Relaxed structures from a DFT study of N on Ge's site at the 30° Shockley partial in Ge (Fd-3m)

They can include metastable forms and reference structures, such as a clean host or a free molecule. Learned potentials proposed many of the starting structures, and made any amorphous part.

The defect in the perfect supercell (Ge575N, net moment 1 μB), relaxed in r2SCAN:
576
Lattice="20.8635 -19.6703 0 20.8635 19.6703 0 0 0 16.0607" pbc="T T T"
Ge 11.591 -10.659 -0.001
Ge 13.909 -9.837 -0.001
Ge 13.909 -7.378 -0.001
Ge 9.27 -6.557 0
Ge 9.271 -4.098 0
Ge 16.226 -4.097 -0.001
Ge 37.083 -4.127 0.001
Ge 4.634 -3.276 0.001
Ge 11.589 -3.277 -0.001
Ge 4.636 -0.816 0
Ge 11.589 -0.817 0
Ge 18.542 -0.815 0.001
Ge 6.954 0.006 -0.001
Ge 13.907 0.004 0.001
Ge 20.861 0.003 -0.001
Ge 6.958 2.466 -0.001
Ge 13.907 2.463 0.002
Ge 20.861 2.462 0.003
Ge 16.224 3.288 0.005
Ge 23.179 3.281 0
Ge 16.223 5.748 0.01
Ge 23.179 5.739 0.004
Ge 9.281 5.751 -0.002
Ge 11.595 6.573 -0.001
Ge 18.542 6.562 0.008
Ge 25.498 6.558 0.001
Ge 11.617 9.035 0.001
Ge 18.541 9.02 0.011
Ge 25.497 9.017 0.004
Ge 20.859 9.838 0.009
Ge 27.817 9.834 0.001
Ge 13.926 9.855 0.04
Ge 20.854 12.296 0.01
Ge 27.815 12.293 0.002
Ge 16.216 13.093 0.041
Ge 23.174 13.116 0.005
Ge 23.179 15.574 0.002
Ge 18.534 16.385 -0.001
Ge 19.704 -16.393 2.005
Ge 19.709 -13.934 2.005
Ge 26.664 -13.928 2.005
Ge 15.068 -13.121 2.004
Ge 22.028 -13.11 2.004
Ge 15.069 -10.66 2.005
Ge 22.033 -10.651 2.002
Ge 28.989 -10.647 2.003
Ge 10.431 -9.837 2.007
Ge 17.387 -9.837 2.005
Ge 24.355 -9.83 1.999
Ge 10.429 -7.378 2.009
Ge 17.389 -7.377 2.005
Ge 24.382 -7.372 1.983
Ge 31.325 -7.368 1.994
Ge 12.748 -6.557 2.007
Ge 19.707 -6.554 2.003
Ge 26.718 -6.554 1.965
Ge 33.645 -6.578 2.024
Ge 5.793 -4.097 2.009
Ge 12.748 -4.098 2.007
Ge 19.703 -4.094 2.005
Ge 26.662 -4.098 1.995
Ge 33.616 -4.127 1.994
Ge 8.111 -3.276 2.008
Ge 15.066 -3.276 2.007
Ge 22.021 -3.276 2.002
Ge 28.974 -3.275 1.998
Ge 35.928 -3.291 2.002
Ge 1.155 -0.82 2.006
Ge 8.112 -0.816 2.007
Ge 15.065 -0.817 2.008
Ge 22.02 -0.817 2.006
Ge 28.979 -0.822 1.995
Ge 35.93 -0.833 2.003
Ge 31.313 -0.056 1.965
Ge 3.474 0.002 2.006
Ge 10.43 0.005 2.007
Ge 17.383 0.006 2.009
Ge 24.338 0.003 2.002
Ge 38.246 -0.006 2.006
Ge 31.306 2.418 1.984
Ge 3.477 2.461 2.006
Ge 10.431 2.465 2.007
Ge 17.383 2.465 2.013
Ge 24.338 2.461 2.007
Ge 38.25 2.453 2.005
Ge 5.796 3.283 2.006
Ge 12.749 3.286 2.009
Ge 19.701 3.282 2.011
Ge 26.657 3.279 2.003
Ge 33.614 3.263 1.999
Ge 12.752 5.746 2.01
Ge 19.701 5.741 2.016
Ge 26.657 5.738 2.008
Ge 33.614 5.726 2.003
Ge 8.118 6.564 2.006
Ge 15.071 6.559 2.025
Ge 22.02 6.56 2.013
Ge 28.977 6.553 2.005
Ge 15.079 9.018 2.043
Ge 22.019 9.018 2.016
Ge 28.976 9.013 2.009
Ge 10.443 9.845 2.002
Ge 17.393 9.832 2.03
Ge 24.338 9.837 2.012
Ge 17.39 12.284 2.043
Ge 24.335 12.296 2.013
Ge 19.705 13.112 2.026
Ge 26.655 13.114 2.01
Ge 19.698 15.569 2.01
Ge 22.016 16.392 2.009
Ge 20.864 -17.211 4.014
Ge 23.182 -16.39 4.013
Ge 16.23 -13.936 4.012
Ge 23.185 -13.931 4.013
Ge 18.548 -13.114 4.012
Ge 25.502 -13.11 4.012
Ge 11.592 -10.66 4.013
Ge 18.551 -10.655 4.011
Ge 25.506 -10.652 4.01
Ge 13.91 -9.838 4.013
Ge 20.87 -9.833 4.009
Ge 27.825 -9.832 4.008
Ge 13.91 -7.378 4.014
Ge 20.879 -7.374 4.003
Ge 27.828 -7.373 4
Ge 9.267 -6.557 4.018
Ge 16.23 -6.557 4.013
Ge 23.203 -6.555 3.994
Ge 30.143 -6.553 3.991
Ge 9.27 -4.098 4.016
Ge 16.226 -4.097 4.014
Ge 23.182 -4.096 4.007
Ge 30.136 -4.097 4.001
Ge 37.088 -4.1 4.015
Ge 4.632 -3.278 4.016
Ge 11.588 -3.277 4.015
Ge 18.542 -3.273 4.014
Ge 25.499 -3.278 4.002
Ge 32.454 -3.285 3.991
Ge 4.633 -0.819 4.015
Ge 11.588 -0.817 4.015
Ge 18.541 -0.811 4.019
Ge 25.501 -0.82 4.006
Ge 32.456 -0.829 4
Ge 39.407 -0.821 4.015
Ge -0.002 0 4.015
Ge 6.952 0.002 4.014
Ge 13.906 0.004 4.016
Ge 20.86 0.004 4.015
Ge 27.818 0.002 4.003
Ge 34.773 -0.006 4.008
Ge 6.954 2.461 4.014
Ge 13.906 2.464 4.018
Ge 20.859 2.464 4.02
Ge 27.818 2.458 4.008
Ge 34.774 2.452 4.01
Ge 9.271 3.282 4.015
Ge 16.225 3.281 4.025
Ge 23.178 3.282 4.016
Ge 30.143 3.258 3.995
Ge 37.091 3.276 4.012
Ge 9.274 5.741 4.014
Ge 16.227 5.738 4.033
Ge 23.177 5.741 4.022
Ge 30.141 5.722 4.005
Ge 11.591 6.561 4.017
Ge 18.545 6.557 4.028
Ge 25.496 6.559 4.017
Ge 32.456 6.55 4.011
Ge 11.593 9.02 4.015
Ge 18.549 9.014 4.036
Ge 25.495 9.018 4.021
Ge 13.912 9.834 4.043
Ge 20.864 9.837 4.029
Ge 27.816 9.833 4.018
Ge 13.921 12.286 4.049
Ge 20.864 12.294 4.034
Ge 27.811 12.292 4.021
Ge 16.23 13.112 4.043
Ge 23.18 13.115 4.026
Ge 23.176 15.573 4.018
Ge 18.542 16.391 4.018
Ge 19.704 -16.392 6.021
Ge 19.706 -13.933 6.021
Ge 26.66 -13.931 6.021
Ge 15.071 -13.115 6.02
Ge 22.024 -13.112 6.02
Ge 15.072 -10.656 6.021
Ge 22.027 -10.653 6.019
Ge 28.979 -10.652 6.018
Ge 10.433 -9.839 6.022
Ge 17.391 -9.835 6.02
Ge 24.345 -9.833 6.017
Ge 10.431 -7.379 6.023
Ge 17.395 -7.376 6.018
Ge 24.343 -7.374 6.011
Ge 31.296 -7.373 6.002
Ge 12.75 -6.557 6.022
Ge 19.717 -6.555 6.015
Ge 26.657 -6.553 6.003
Ge 33.611 -6.554 6.047
Ge 5.791 -4.098 6.025
Ge 12.749 -4.097 6.022
Ge 19.703 -4.096 6.019
Ge 26.655 -4.095 6.01
Ge 33.611 -4.099 6.002
Ge 8.11 -3.278 6.023
Ge 15.067 -3.276 6.022
Ge 22.02 -3.277 6.015
Ge 28.972 -3.274 6.004
Ge 35.929 -3.279 6.02
Ge 1.157 -0.819 6.023
Ge 8.11 -0.818 6.023
Ge 15.066 -0.816 6.024
Ge 22.022 -0.818 6.019
Ge 28.974 -0.816 6.01
Ge 35.93 -0.822 6.019
Ge 3.475 0.001 6.023
Ge 10.429 0.003 6.023
Ge 17.382 0.01 6.03
Ge 24.34 0.001 6.015
Ge 31.292 0.001 6.004
Ge 38.248 -0.001 6.021
Ge 3.477 2.46 6.022
Ge 10.43 2.462 6.023
Ge 17.38 2.473 6.039
Ge 24.34 2.46 6.021
Ge 31.296 2.457 6.012
Ge 38.25 2.457 6.021
Ge 5.794 3.281 6.022
Ge 12.747 3.284 6.026
Ge 19.701 3.284 6.031
Ge 26.658 3.281 6.017
Ge 33.615 3.275 6.017
Ge 12.748 5.742 6.028
Ge 19.699 5.742 6.038
Ge 26.658 5.738 6.022
Ge 33.616 5.733 6.02
Ge 28.981 6.545 6.017
Ge 8.114 6.56 6.021
Ge 15.066 6.562 6.041
Ge 22.018 6.561 6.033
Ge 22.017 9.02 6.039
Ge 28.979 9.007 6.022
Ge 10.432 9.839 6.02
Ge 17.384 9.838 6.04
Ge 24.336 9.837 6.032
Ge 24.327 12.295 6.04
Ge 19.7 13.115 6.041
Ge 26.65 13.113 6.032
Ge 19.699 15.573 6.028
Ge 22.018 16.393 6.026
Ge 15.067 9.018 6.053
Ge 17.384 12.295 6.054
Ge 20.863 -17.211 8.03
Ge 23.181 -16.391 8.029
Ge 16.23 -13.935 8.029
Ge 23.183 -13.932 8.029
Ge 18.548 -13.113 8.029
Ge 25.501 -13.111 8.028
Ge 11.593 -10.659 8.03
Ge 18.55 -10.654 8.029
Ge 25.502 -10.652 8.026
Ge 13.911 -9.838 8.029
Ge 20.869 -9.833 8.028
Ge 27.819 -9.831 8.024
Ge 13.913 -7.378 8.029
Ge 20.871 -7.375 8.028
Ge 27.812 -7.373 8.011
Ge 9.272 -6.558 8.031
Ge 16.233 -6.557 8.027
Ge 23.19 -6.554 8.025
Ge 30.121 -6.549 7.993
Ge 9.271 -4.098 8.031
Ge 16.227 -4.097 8.029
Ge 23.178 -4.096 8.023
Ge 30.128 -4.091 8.009
Ge 37.083 -4.096 8.033
Ge 4.632 -3.279 8.033
Ge 11.589 -3.276 8.03
Ge 18.545 -3.277 8.029
Ge 25.493 -3.275 8.016
Ge 32.443 -3.266 7.993
Ge 4.633 -0.819 8.031
Ge 11.589 -0.816 8.031
Ge 18.544 -0.817 8.032
Ge 25.497 -0.817 8.023
Ge 32.45 -0.814 8.012
Ge 39.406 -0.82 8.03
Ge -0.003 0 8.03
Ge 6.951 0.002 8.031
Ge 13.907 0.005 8.032
Ge 20.863 0.002 8.03
Ge 27.814 0.007 8.017
Ge 34.77 -0.001 8.025
Ge 6.953 2.461 8.03
Ge 13.907 2.465 8.034
Ge 20.862 2.461 8.035
Ge 27.816 2.462 8.024
Ge 34.773 2.456 8.027
Ge 9.271 3.282 8.031
Ge 16.218 3.303 8.049
Ge 23.181 3.28 8.031
Ge 30.138 3.27 8.026
Ge 37.091 3.277 8.028
Ge 9.272 5.741 8.03
Ge 23.181 5.738 8.036
Ge 30.139 5.729 8.029
Ge 11.588 6.564 8.034
Ge 18.537 6.567 8.047
Ge 25.499 6.557 8.032
Ge 32.457 6.551 8.029
Ge 11.587 9.023 8.033
Ge 25.498 9.016 8.036
Ge 20.852 9.841 8.048
Ge 27.819 9.83 8.031
Ge 27.817 12.29 8.034
Ge 23.157 13.114 8.05
Ge 23.176 15.573 8.035
Ge 18.538 16.392 8.034
Ge 16.212 5.771 8.066
Ge 18.532 9.026 8.055
Ge 13.902 9.848 8.058
Ge 13.9 12.301 8.067
Ge 20.827 12.298 8.066
Ge 16.214 13.117 8.058
Ge 19.704 -16.392 10.037
Ge 19.707 -13.933 10.037
Ge 26.661 -13.929 10.036
Ge 15.069 -13.119 10.038
Ge 22.026 -13.111 10.038
Ge 15.07 -10.659 10.037
Ge 22.03 -10.652 10.037
Ge 28.98 -10.647 10.033
Ge 10.433 -9.838 10.038
Ge 17.389 -9.837 10.037
Ge 24.351 -9.831 10.037
Ge 31.294 -9.82 10.036
Ge 10.433 -7.378 10.038
Ge 17.39 -7.377 10.037
Ge 24.355 -7.372 10.035
Ge 31.275 -7.36 9.997
Ge 12.752 -6.557 10.037
Ge 19.709 -6.556 10.036
Ge 26.676 -6.55 10.031
Ge 5.794 -4.098 10.039
Ge 12.749 -4.098 10.037
Ge 19.704 -4.097 10.036
Ge 26.649 -4.093 10.023
Ge 33.592 -4.084 9.997
Ge 8.112 -3.276 10.039
Ge 15.067 -3.277 10.037
Ge 22.022 -3.277 10.034
Ge 28.957 -3.263 10.006
Ge 35.918 -3.281 10.036
Ge 1.153 -0.821 10.04
Ge 8.112 -0.816 10.038
Ge 15.067 -0.817 10.039
Ge 22.021 -0.818 10.037
Ge 28.97 -0.811 10.023
Ge 35.927 -0.825 10.033
Ge 3.472 0.001 10.039
Ge 10.43 0.006 10.039
Ge 17.384 0.005 10.04
Ge 24.339 0.002 10.033
Ge 31.296 -0.019 10.032
Ge 38.245 -0.003 10.037
Ge 31.297 2.443 10.036
Ge 3.476 2.46 10.038
Ge 10.431 2.466 10.04
Ge 17.383 2.466 10.045
Ge 24.34 2.46 10.038
Ge 38.249 2.456 10.037
Ge 5.794 3.282 10.038
Ge 12.75 3.287 10.041
Ge 19.702 3.283 10.043
Ge 26.658 3.279 10.035
Ge 33.614 3.267 10.038
Ge 12.748 5.747 10.043
Ge 19.701 5.742 10.049
Ge 26.659 5.737 10.039
Ge 33.615 5.728 10.038
Ge 8.114 6.564 10.036
Ge 22.02 6.559 10.044
Ge 28.979 6.551 10.038
Ge 22.018 9.018 10.049
Ge 28.979 9.011 10.04
Ge 24.337 9.836 10.044
Ge 24.334 12.295 10.046
Ge 26.655 13.113 10.041
Ge 19.695 15.572 10.043
Ge 22.016 16.39 10.041
Ge 33.577 -6.531 10.059
Ge 15.046 6.615 10.08
Ge 15.03 9.101 10.111
Ge 17.366 9.85 10.066
Ge 17.294 12.302 10.112
Ge 19.643 13.116 10.081
Ge 20.863 -17.212 12.046
Ge 23.182 -16.388 12.046
Ge 16.227 -13.942 12.046
Ge 23.188 -13.929 12.046
Ge 18.545 -13.118 12.045
Ge 25.508 -13.105 12.046
Ge 11.592 -10.659 12.045
Ge 18.548 -10.658 12.045
Ge 25.514 -10.647 12.046
Ge 13.91 -9.837 12.045
Ge 20.866 -9.835 12.044
Ge 27.836 -9.821 12.045
Ge 13.911 -7.378 12.045
Ge 20.871 -7.376 12.044
Ge 27.846 -7.368 12.044
Ge 9.271 -6.557 12.046
Ge 16.229 -6.556 12.044
Ge 23.192 -6.555 12.042
Ge 30.167 -6.53 12.017
Ge 9.271 -4.098 12.046
Ge 16.226 -4.097 12.045
Ge 23.181 -4.097 12.041
Ge 30.114 -4.083 12.002
Ge 37.091 -4.094 12.043
Ge 4.633 -3.277 12.047
Ge 11.589 -3.277 12.045
Ge 18.544 -3.275 12.044
Ge 25.498 -3.276 12.037
Ge 32.439 -3.317 12.017
Ge 4.635 -0.817 12.046
Ge 11.589 -0.817 12.045
Ge 18.543 -0.816 12.046
Ge 25.498 -0.818 12.04
Ge 32.456 -0.85 12.045
Ge 39.402 -0.823 12.046
Ge 6.953 0.004 12.046
Ge 13.907 0.004 12.046
Ge 20.861 0.003 12.045
Ge 27.816 0.001 12.037
Ge 34.766 -0.022 12.045
Ge 41.722 0.001 12.047
Ge 34.771 2.441 12.047
Ge 6.955 2.465 12.045
Ge 13.907 2.463 12.048
Ge 20.862 2.462 12.049
Ge 27.817 2.458 12.042
Ge 9.272 3.287 12.047
Ge 23.18 3.28 12.046
Ge 30.139 3.267 12.043
Ge 37.087 3.267 12.046
Ge 9.274 5.747 12.045
Ge 30.138 5.728 12.045
Ge 11.59 6.559 12.047
Ge 25.499 6.558 12.047
Ge 32.455 6.552 12.044
Ge 11.588 9.015 12.042
Ge 25.498 9.016 12.05
Ge 27.817 9.833 12.047
Ge 27.816 12.292 12.048
Ge 23.178 15.574 12.048
Ge 18.545 16.394 12.048
Ge 16.223 3.29 12.051
Ge 23.18 5.739 12.05
Ge 16.221 5.751 12.059
Ge 18.541 6.565 12.056
Ge 18.537 9.023 12.063
Ge 20.856 9.838 12.057
Ge 13.845 9.954 12.143
Ge 20.85 12.296 12.06
Ge 16.096 13.137 12.144
Ge 23.171 13.116 12.052
Ge 13.653 12.476 12.251
N 33.389 -6.398 13.671
Ge 31.594 -7.194 13.928
Ge 33.541 -4.441 13.928
Ge 29.051 -10.568 14.05
Ge 24.346 -9.834 14.05
Ge 31.404 -9.717 14.043
Ge 24.355 -7.376 14.049
Ge 26.679 -6.554 14.043
Ge 26.661 -4.096 14.042
Ge 35.857 -3.42 14.043
Ge 22.021 -3.276 14.049
Ge 28.979 -3.281 14.034
Ge 28.975 -0.824 14.043
Ge 24.339 0.002 14.049
Ge 31.298 -0.022 14.044
Ge 19.688 -16.413 14.052
Ge 19.698 -13.948 14.052
Ge 26.69 -13.897 14.051
Ge 15.068 -13.118 14.052
Ge 22.019 -13.12 14.052
Ge 15.069 -10.659 14.052
Ge 22.025 -10.658 14.051
Ge 10.432 -9.837 14.053
Ge 17.388 -9.836 14.052
Ge 10.431 -7.378 14.053
Ge 17.389 -7.377 14.052
Ge 12.749 -6.557 14.052
Ge 19.709 -6.555 14.05
Ge 5.793 -4.097 14.054
Ge 12.748 -4.097 14.053
Ge 19.704 -4.096 14.051
Ge 8.111 -3.277 14.053
Ge 15.066 -3.276 14.052
Ge 35.876 -0.918 14.05
Ge 1.161 -0.814 14.053
Ge 8.112 -0.817 14.053
Ge 15.066 -0.817 14.054
Ge 22.021 -0.817 14.052
Ge 38.209 -0.057 14.052
Ge 3.481 0.011 14.053
Ge 10.43 0.004 14.053
Ge 17.383 0.006 14.054
Ge 31.299 2.442 14.05
Ge 38.228 2.418 14.052
Ge 3.488 2.474 14.052
Ge 10.432 2.464 14.053
Ge 17.383 2.466 14.058
Ge 24.339 2.46 14.053
Ge 5.81 3.304 14.052
Ge 12.749 3.284 14.055
Ge 19.702 3.283 14.056
Ge 26.657 3.279 14.05
Ge 33.613 3.269 14.05
Ge 12.75 5.743 14.056
Ge 19.702 5.741 14.061
Ge 26.658 5.737 14.054
Ge 33.614 5.73 14.052
Ge 8.154 6.616 14.052
Ge 15.062 6.574 14.063
Ge 22.02 6.56 14.058
Ge 28.978 6.551 14.052
Ge 15.054 9.036 14.084
Ge 22.019 9.018 14.061
Ge 28.977 9.011 14.054
Ge 17.375 9.845 14.069
Ge 24.338 9.837 14.057
Ge 17.365 12.303 14.085
Ge 24.334 12.295 14.058
Ge 19.689 13.117 14.063
Ge 26.654 13.114 14.055
Ge 19.702 15.574 14.056
Ge 22.021 16.396 14.056
Ge 27.919 -7.368 16.006
Ge 30.278 -6.534 15.986
Ge 32.48 -3.42 15.987
Ge 32.48 -0.917 16.007
Ge 13.894 12.306 16.044
Ge 20.863 -17.214 16.059
Ge 23.183 -16.388 16.058
Ge 16.226 -13.944 16.057
Ge 23.19 -13.929 16.057
Ge 18.544 -13.119 16.059
Ge 25.511 -13.103 16.056
Ge 18.547 -10.659 16.058
Ge 25.519 -10.644 16.052
Ge 20.866 -9.835 16.058
Ge 27.844 -9.82 16.051
Ge 20.87 -7.376 16.057
Ge 16.227 -6.556 16.059
Ge 23.191 -6.555 16.053
Ge 23.183 -4.096 16.055
Ge 30.13 -4.094 16.052
Ge 18.543 -3.275 16.059
Ge 25.501 -3.277 16.05
Ge 25.498 -0.818 16.055
Ge 39.401 -0.83 16.059
Ge 27.817 -0.002 16.051
Ge 34.768 -0.029 16.051
Ge 41.721 -0.002 16.059
Ge 34.77 2.436 16.053
Ge 27.817 2.457 16.056
Ge 9.274 3.29 16.059
Ge 30.138 3.268 16.055
Ge 37.086 3.264 16.057
Ge 30.137 5.729 16.059
Ge 32.454 6.552 16.059
